crystal & symmetry & case & functional & remark & result \\
\hline
wurtzite zinc monoxide & - & C$_\text{O}$ defect, charge +1, spin 3/2, about C3v symmetry, nucleus: Zn with 4 O at 1.97 Å, 3.24 Å from the atom with the most spin & DD-PBE0 on HSE06 geometries & this charge is never the stable one & quadrupole coupling constant of ⁶⁷Zn -0.69 MHz; atomic spin population (Voronoi partitioning) -0.001 electrons \\
InGaZnO$_4$ (indium gallium zinc oxide) & P2/m & V$_\text{In}$–Ga$_\text{Zn}$ pair, Ga and Zn ordered in rows, charge -1, spin 1/2, on the In site with 6 O at a mean 2.19 Å, about Cs symmetry, nucleus: Zn with 5 O at 1.96 to 2.22 Å, 2.02 Å from the atom with the most spin & HSE06 & - & quadrupole coupling constant of ⁶⁷Zn -8.30 MHz; asymmetry parameter η 0.51; atomic spin population (Voronoi partitioning) 0.006 electrons; integrated s spin density inside the atomic PAW sphere -0.004 electrons; net p-electron spin within the atom's projector augmented-wave sphere -0.004 electrons; atomic d spin population ρ$_d$ (PAW sphere) 0.014 electrons \\